Crystal & Symmetry & Functional & Computed least direct gap [eV] \\
\hline
SrInS2F & Pmmn & HSE06 & 1.80 \\
KSbZn & P$\bar{6}$m2, hexagonal & HSE06 & 1.40 \\